DFT results

formula	symmetry	functional	heat of formation [eV/atom]
Zr2As3P	No. 6	DFT (PBE)	-0.88